BiMnSbTe4 (R3m), two-dimensional crystal, 2 layers; PBE+D3(BJ); nearest-neighbor distance averaged over all atoms: 2.947 angstrom; thickness between the outermost atoms: 24.09 angstrom; average spacing between adjacent layers: 13.38 angstrom
Au2CuSn (P4mm); PBE; calculated band gap: 0.00 eV